polar Pca2₁ phase of Hf₀.₅Zr₀.₅O₂ with 6.25 cat.% Si, 0% biaxial strain relative to the polar phase's (111) plane, lowest-energy orientation for this phase, one Hf₁₅Zr₁₅Si₂O₆₄ SQS cell by HSE06 on r²SCAN+rVV10 geometries (remark: not checked against measurements) -> highest occupied level relative to that of the polar Pca2_1 film, aligned at the anions 0.00 eV, conduction-band offset relative to the polar Pca21 film (anion-aligned) 0.00 eV
CH₃C(C)C(C)CH₂(ads) → CH₂C(C)C(C)CH₂(ads) + H(ads) on the Ru(101̄5) surface by rev-vdW-DF2 (remark: not checked against measurements) -> ΔEr (each adsorbed species calculated separately) -0.15 eV